DFT results

Formula; Symmetry; Theory; Result
Ta₂Se₂S; P2₁/m; DFT (r2SCAN); "orbital-resolved DOS at E_F for Ta 5d (eV⁻¹ per Ta atom) 0.62; orbital-resolved DOS at E_F for Se 4p (eV⁻¹ per Se atom) 0.15; orbital-resolved DOS at E_F for S 3p (eV⁻¹ per S atom) 0.078"
Mn₂Fe₅AlB₂; P4/mbm; DFT (r2SCAN); "orbital-resolved DOS at E_F for Mn 3d (eV⁻¹ per Mn atom) 0.031; orbital-resolved DOS at E_F for Fe 3d (eV⁻¹ per Fe atom) 0.32; orbital-resolved DOS at E_F for Al 3p (eV⁻¹ per Al atom) 0.005; orbital-resolved DOS at E_F for B 2p (eV⁻¹ per B atom) 0.011"
Y₃PtAl₃Ge₂; P6̄2m; DFT (r2SCAN); "orbital-resolved DOS at E_F for Y 4d (eV⁻¹ per Y atom) 0.61; orbital-resolved DOS at E_F for Pt 5d (eV⁻¹ per Pt atom) 0.40; orbital-resolved DOS at E_F for Al 3p (eV⁻¹ per Al atom) 0.32; orbital-resolved DOS at E_F for Ge 4s (eV⁻¹ per Ge atom) 0.045; orbital-resolved DOS at E_F for Ge 4p (eV⁻¹ per Ge atom) 0.17"
Re2C; P63/mmc; DFT (r2SCAN); "orbital-resolved DOS at E_F for Re 5d (eV⁻¹ per Re atom) 0.31; orbital-resolved DOS at E_F for C 2p (eV⁻¹ per C atom) 0.081"
Au₆Zn₁₂Sn; R3̄m; DFT (r2SCAN); "orbital-resolved DOS at E_F for Au 5d (eV⁻¹ per Au atom) 0.042; orbital-resolved DOS at E_F for Zn 3d (eV⁻¹ per Zn atom) 0.006; orbital-resolved DOS at E_F for Sn 5s (eV⁻¹ per Sn atom) 0.013; orbital-resolved DOS at E_F for Sn 5p (eV⁻¹ per Sn atom) 0.69"
SmBi; Fm3̄m; r2SCAN+rVV10; "orbital-resolved DOS at E_F for Sm 5d (eV⁻¹ per Sm atom) 0.14; orbital-resolved DOS at E_F for Bi 6s (eV⁻¹ per Bi atom) 0.00; orbital-resolved DOS at E_F for Bi 6p (eV⁻¹ per Bi atom) 0.093"
δ-Pu; -; DFT (r2SCAN); "orbital-resolved DOS at E_F for Pu 6d (eV⁻¹ per Pu atom) 0.40; orbital-resolved DOS at E_F for Pu 5f (eV⁻¹ per Pu atom) 1.79"
L21 Pd₂ZrSn; -; DFT (r2SCAN); "orbital-resolved DOS at E_F for Pd 4d (eV⁻¹ per Pd atom) 0.23; orbital-resolved DOS at E_F for Zr 4d (eV⁻¹ per Zr atom) 0.77; orbital-resolved DOS at E_F for Sn 5s (eV⁻¹ per Sn atom) 0.021; orbital-resolved DOS at E_F for Sn 5p (eV⁻¹ per Sn atom) 0.25"
Zr2BiS; R3m; DFT (r2SCAN); "orbital-resolved DOS at E_F for Zr 4d (eV⁻¹ per Zr atom) 0.94; orbital-resolved DOS at E_F for Bi 6s (eV⁻¹ per Bi atom) 0.031; orbital-resolved DOS at E_F for Bi 6p (eV⁻¹ per Bi atom) 0.18; orbital-resolved DOS at E_F for S 3p (eV⁻¹ per S atom) 0.070"
La₃PtAl₃Ge₂; P6̄2m; DFT (r2SCAN); "orbital-resolved DOS at E_F for La 5d (eV⁻¹ per La atom) 0.65; orbital-resolved DOS at E_F for La 4f (eV⁻¹ per La atom) 0.091; orbital-resolved DOS at E_F for Pt 5d (eV⁻¹ per Pt atom) 0.51; orbital-resolved DOS at E_F for Al 3p (eV⁻¹ per Al atom) 0.38; orbital-resolved DOS at E_F for Ge 4s (eV⁻¹ per Ge atom) 0.054; orbital-resolved DOS at E_F for Ge 4p (eV⁻¹ per Ge atom) 0.16"
Pd2In2Sn; Pmmn; DFT (r2SCAN); "orbital-resolved DOS at E_F for Pd 4d (eV⁻¹ per Pd atom) 0.15; orbital-resolved DOS at E_F for In 5s (eV⁻¹ per In atom) 0.058; orbital-resolved DOS at E_F for In 5p (eV⁻¹ per In atom) 0.26; orbital-resolved DOS at E_F for Sn 5s (eV⁻¹ per Sn atom) 0.053; orbital-resolved DOS at E_F for Sn 5p (eV⁻¹ per Sn atom) 0.33"
Pd3S; I-4; DFT (r2SCAN); "orbital-resolved DOS at E_F for Pd 4d (eV⁻¹ per Pd atom) 0.24; orbital-resolved DOS at E_F for S 3p (eV⁻¹ per S atom) 0.31"
NiPdPtCu; P4mm; DFT (r2SCAN); "orbital-resolved DOS at E_F for Ni 3d (eV⁻¹ per Ni atom) 1.25; orbital-resolved DOS at E_F for Pd 4d (eV⁻¹ per Pd atom) 0.54; orbital-resolved DOS at E_F for Pt 5d (eV⁻¹ per Pt atom) 0.61; orbital-resolved DOS at E_F for Cu 3d (eV⁻¹ per Cu atom) 0.22"
Ni₅RhZn₄; P4/mmm; DFT (r2SCAN); "orbital-resolved DOS at E_F for Ni 3d (eV⁻¹ per Ni atom) 0.47; orbital-resolved DOS at E_F for Rh 4d (eV⁻¹ per Rh atom) 0.92; orbital-resolved DOS at E_F for Zn 3d (eV⁻¹ per Zn atom) 0.010"
Hf₂IrGe₂; C2/m; DFT (r2SCAN); "orbital-resolved DOS at E_F for Hf 5d (eV⁻¹ per Hf atom) 0.66; orbital-resolved DOS at E_F for Ir 5d (eV⁻¹ per Ir atom) 0.42; orbital-resolved DOS at E_F for Ge 4s (eV⁻¹ per Ge atom) 0.014; orbital-resolved DOS at E_F for Ge 4p (eV⁻¹ per Ge atom) 0.15"
Ti₆RhAs₂; P6̄2m; DFT (r2SCAN); "orbital-resolved DOS at E_F for Ti 3d (eV⁻¹ per Ti atom) 1.01; orbital-resolved DOS at E_F for Rh 4d (eV⁻¹ per Rh atom) 0.25; orbital-resolved DOS at E_F for As 4s (eV⁻¹ per As atom) 0.006; orbital-resolved DOS at E_F for As 4p (eV⁻¹ per As atom) 0.052"
BaCa2LaAu; P4/mmm; DFT (r2SCAN); "orbital-resolved DOS at E_F for Ba 5d (eV⁻¹ per Ba atom) 1.35; orbital-resolved DOS at E_F for Ca 3d (eV⁻¹ per Ca atom) 0.58; orbital-resolved DOS at E_F for La 5d (eV⁻¹ per La atom) 1.42; orbital-resolved DOS at E_F for La 4f (eV⁻¹ per La atom) 0.17; orbital-resolved DOS at E_F for Au 5d (eV⁻¹ per Au atom) 0.057"
Ni5Pt7; P-1; DFT (r2SCAN); "orbital-resolved DOS at E_F for Ni 3d (eV⁻¹ per Ni atom) 1.11; orbital-resolved DOS at E_F for Pt 5d (eV⁻¹ per Pt atom) 0.69"
Ba₂Ga₃Si; P6̄m2; DFT (r2SCAN); "orbital-resolved DOS at E_F for Ba 5d (eV⁻¹ per Ba atom) 0.71; orbital-resolved DOS at E_F for Ga 4s (eV⁻¹ per Ga atom) 0.028; orbital-resolved DOS at E_F for Ga 4p (eV⁻¹ per Ga atom) 0.40; orbital-resolved DOS at E_F for Si 3p (eV⁻¹ per Si atom) 0.23"
CaAuZnSi₂; I4̄m2; DFT (r2SCAN); "orbital-resolved DOS at E_F for Ca 3d (eV⁻¹ per Ca atom) 0.21; orbital-resolved DOS at E_F for Au 5d (eV⁻¹ per Au atom) 0.081; orbital-resolved DOS at E_F for Zn 3d (eV⁻¹ per Zn atom) 0.010; orbital-resolved DOS at E_F for Si 3p (eV⁻¹ per Si atom) 0.25"
La₃Cu₂Zn₂Si₄; Immm; DFT (r2SCAN); "orbital-resolved DOS at E_F for La 5d (eV⁻¹ per La atom) 0.79; orbital-resolved DOS at E_F for La 4f (eV⁻¹ per La atom) 0.060; orbital-resolved DOS at E_F for Cu 3d (eV⁻¹ per Cu atom) 0.10; orbital-resolved DOS at E_F for Zn 3d (eV⁻¹ per Zn atom) 0.012; orbital-resolved DOS at E_F for Si 3p (eV⁻¹ per Si atom) 0.20"
Ta₃Mo₄; R3̄m; DFT (r2SCAN); "orbital-resolved DOS at E_F for Ta 5d (eV⁻¹ per Ta atom) 0.32; orbital-resolved DOS at E_F for Mo 4d (eV⁻¹ per Mo atom) 0.35"
ZrAl; Pbcm; DFT (r2SCAN); "orbital-resolved DOS at E_F for Zr 4d (eV⁻¹ per Zr atom) 0.77; orbital-resolved DOS at E_F for Al 3p (eV⁻¹ per Al atom) 0.22"
Mg₂CrRh₃; Cmmm; DFT (r2SCAN); "orbital-resolved DOS at E_F for Cr 3d (eV⁻¹ per Cr atom) 0.47; orbital-resolved DOS at E_F for Rh 4d (eV⁻¹ per Rh atom) 0.36"
Li₂RhGa; F4̄3m; DFT (r2SCAN); "orbital-resolved DOS at E_F for Rh 4d (eV⁻¹ per Rh atom) 0.45; orbital-resolved DOS at E_F for Ga 4s (eV⁻¹ per Ga atom) 0.053; orbital-resolved DOS at E_F for Ga 4p (eV⁻¹ per Ga atom) 0.51"
La6NiPt2; P21/c; DFT (r2SCAN); "orbital-resolved DOS at E_F for La 5d (eV⁻¹ per La atom) 1.02; orbital-resolved DOS at E_F for La 4f (eV⁻¹ per La atom) 0.097; orbital-resolved DOS at E_F for Ni 3d (eV⁻¹ per Ni atom) 0.23; orbital-resolved DOS at E_F for Pt 5d (eV⁻¹ per Pt atom) 0.10"
CaCu₂In₃; P6/mmm; DFT (r2SCAN); "orbital-resolved DOS at E_F for Ca 3d (eV⁻¹ per Ca atom) 0.29; orbital-resolved DOS at E_F for Cu 3d (eV⁻¹ per Cu atom) 0.072; orbital-resolved DOS at E_F for In 5s (eV⁻¹ per In atom) 0.057; orbital-resolved DOS at E_F for In 5p (eV⁻¹ per In atom) 0.29"
SrRuSi3; I4mm; DFT (r2SCAN); "orbital-resolved DOS at E_F for Sr 4d (eV⁻¹ per Sr atom) 0.31; orbital-resolved DOS at E_F for Ru 4d (eV⁻¹ per Ru atom) 0.64; orbital-resolved DOS at E_F for Si 3p (eV⁻¹ per Si atom) 0.26"
La2Pd3GaAs4; P-4m2; DFT (r2SCAN); "orbital-resolved DOS at E_F for La 5d (eV⁻¹ per La atom) 0.31; orbital-resolved DOS at E_F for La 4f (eV⁻¹ per La atom) 0.16; orbital-resolved DOS at E_F for Pd 4d (eV⁻¹ per Pd atom) 0.38; orbital-resolved DOS at E_F for Ga 4s (eV⁻¹ per Ga atom) 0.13; orbital-resolved DOS at E_F for Ga 4p (eV⁻¹ per Ga atom) 0.18; orbital-resolved DOS at E_F for As 4s (eV⁻¹ per As atom) 0.060"
CaSc₂Ni₃; P4/mmm; DFT (r2SCAN); "orbital-resolved DOS at E_F for Ca 3d (eV⁻¹ per Ca atom) 0.42; orbital-resolved DOS at E_F for Sc 3d (eV⁻¹ per Sc atom) 0.57; orbital-resolved DOS at E_F for Ni 3d (eV⁻¹ per Ni atom) 0.41"
Sr₂LaPtO₆; P2₁/c; DFT (r2SCAN); "orbital-resolved DOS at E_F for Sr 4d (eV⁻¹ per Sr atom) 0.060; orbital-resolved DOS at E_F for La 5d (eV⁻¹ per La atom) 0.029; orbital-resolved DOS at E_F for La 4f (eV⁻¹ per La atom) 0.036; orbital-resolved DOS at E_F for Pt 5d (eV⁻¹ per Pt atom) 1.41; orbital-resolved DOS at E_F for O 2p (eV⁻¹ per O atom) 0.32"
SrMgRh₂Ge₂; P4mm; DFT (r2SCAN); "orbital-resolved DOS at E_F for Sr 4d (eV⁻¹ per Sr atom) 0.51; orbital-resolved DOS at E_F for Rh 4d (eV⁻¹ per Rh atom) 0.28; orbital-resolved DOS at E_F for Ge 4s (eV⁻¹ per Ge atom) 0.064; orbital-resolved DOS at E_F for Ge 4p (eV⁻¹ per Ge atom) 0.32"